HSE06 ΔSCF on r2SCAN+rVV10 geometries gives a surface Hf atom (bonded to 5 O, and to F of the adsorbate; 1.0 Å below the adsorbate-free surface's top heavy atom) beside the adsorbed product of the step MoF6 → MoF5* + F* on bare monoclinic-phase HfO₂ (-111) substrate (adsorbed at a surface density of 0.76 × 10¹⁴ per cm²) (remark: its lab check passed, but had no case like this; its calibration, in a metal, may not carry over; the product may have lower forms; less sure for a transition metal in a compound) a binding energy Eb of the hafnium 4f7/2 level with respect to the vacuum level of the surface without adsorbates (calibrated to one measured line) of 22.14 eV.